Simulation summary

## Ru(acac)3 adsorbed on Ru(0001) precovered with 15.7 Si per nm², 1.59 nm² cell, acac: acetylacetonate
optB88-vdW//rev-vdW-DF2 results
remark: the same calculation in rev-vdW-DF2 missed its lab check on clean surfaces; the search may have missed a lower arrangement of the layer
chemisorption or physisorption energy (negative if bound): -1.24 eV

## ZrCp(NMe2)3 adsorbed on Si(111), with one H on each top Si atom, coverage 0.87 per nm², intact
RPBE-D3//r²SCAN+rVV10 results
remark: not checked against measurements
E_slab+ads − E_slab − E_ads,free: -0.60 eV

## N2O adsorbed on amorphous SiO2 with 4.1 OH per nm², coverage 0.69 per nm², intact
ωB97M-V//r²SCAN+rVV10 results
remark: the same calculation in r2SCAN+rVV10 missed its lab check; one small patch, and a learned potential made the glass; the surface is metastable, as it has a lower form
E_slab+ads − E_slab − E_ads,free: -0.37 eV

## Fe(CO)5 bound to hydroxylated α-Al2O3(0001), areal density of bridging OH 15.3/nm², intact molecule, surface coverage 0.73 nm^-2
ωB97M-V//r²SCAN+rVV10 results
remark: not checked against measurements
E_slab+ads − E_slab − E_ads,free: -0.65 eV

## AlCl3 adsorbed on fluorinated monoclinic HfO2(-111), with 18.3 F per nm², coverage 0.76 per nm², intact
HSE06-D3//r²SCAN+rVV10 results
remark: not checked against measurements; counts from the monomer, though the vapour can be largely dimers; the surface is metastable, as it has a lower form; a bond of the surface opens
E_slab+ads − E_slab − E_ads,free: -1.62 eV

## SiBr4 adsorbed on bare C54-TiSi2(001), coverage 0.64 per nm², intact
r²SCAN+rVV10 results
remark: not checked against measurements; partly dissociated, with a bond stretched by over 18%; the thin slab distorts; the surface is metastable, as it has a lower form; at best metastable, as a reacted form is lower in r2SCAN+rVV10
E_slab+ads − E_slab − E_ads,free: -2.98 eV

## CH3CHO on Rh(111)
optB88-vdW//rev-vdW-DF2 results
remark: the same calculation in rev-vdW-DF2 missed its lab check; some starts fell apart, so it may be short-lived
chemisorption or physisorption energy (negative if bound): -1.00 eV
formation energy w.r.t. CH4(g) + H2O(g) + H2(g): 1.48 eV

## β-Si3N4(0001) surface bearing 6.0 NH2 and 6.0 NH per nm², with adsorbed CF, intact molecule, surface coverage 0.67 nm^-2
ωB97M-V//r²SCAN+rVV10 results
remark: not checked against measurements; at best metastable, as a reacted form is lower in r2SCAN+rVV10
E_slab+ads − E_slab − E_ads,free: -0.90 eV